Computed values

Crystal, Space group, System, Method, Total spin magnetic moment of the cell [μ_B], Highest spin magnetic moment among all atomic sites [μ_B]
MgVO3, Cmcm, "Ru substituting for V, 1 in 6", DFT-PBEsol, 7, 1.097